At the HSE06 level, RbBiO₂ (001) (space group C2/c) (12.6 Å thick) shows an ionization potential of 4.99 eV. At the PBEsol level, the (001) surface of Ruddlesden-Popper Ba2ZrO4 (space group I4/mmm) (6.7 Å film) shows an ionization potential of 3.79 eV. At the r2SCAN level, the (100) surface of GaAlS3 (space group C2/m) (15.1 Å film) shows an ionization potential of 6.63 eV. According to LAK, CaMgTe₂ (11-20) (space group P3m1) (9.5 Å thick) has an ionization potential of 5.69 eV. At the PBE+D3(BJ) level, an ultrathin sheet of α-Bi₂Se₃ (2-layer stack) shows an ionization potential of 5.59 eV. At the revPBE+D3(BJ) level, GeSiO₄ (100) (space group Pmn2₁) (4.2 Å thick) shows an ionization potential of 7.14 eV. At the optB88-vdW level, an ultrathin sheet of 1T-HfSe₂ (space group P-3m1) (4-layer stack) shows an ionization potential of 5.84 eV. At the PBE+D4 level, beta-Ga₂O₃ (100) (space group C2/m) (6.1 Å thick) shows an ionization potential of 7.15 eV. At the PBE level, Ca₂PI (11-20) (space group R-3m) (8.6 Å thick) shows an ionization potential of 3.89 eV. According to PBE+D3(BJ), GeSi₂N₄ (010) (space group P2₁/m) (4.4 Å thick) has an ionization potential of 6.04 eV. According to rSCAN, 4H-Ge (0001) (20.0-Å-thick slab passivated with hydrogen) has an ionization potential of 4.52 eV. At the PW91 level, the (11-20) surface of wurtzite BeO (space group P63mc) (13.5 Å film) shows an ionization potential of 7.39 eV. At the PBEsol level, a v_{S}⁰ center (next to 3 W) in a sheet of W₂MoS₆ (27-atom supercell) shows an ionization potential of 5.78 eV. At the HSE06 level, a Nb_{Ta} center in a sheet of TaIrTe₄ (with 16.7% niobium) (remark: doubtful: the k-mesh, or the interpolation on it, may be too coarse) shows an ionization potential of 4.64 eV. At the rev-vdW-DF2 level, a sheet of TiS2 (space group P63/mmc) (1 layer) shows an ionization potential of 6.94 eV. At the LDA level, an ultrathin sheet of romarchite (SnO) (2-layer stack) shows an ionization potential of 4.77 eV. Experiment gives SnO (P4/nmm) an ionisation energy of 4.65 eV (film, p-type, measured in air, photoelectron spectroscopy in air).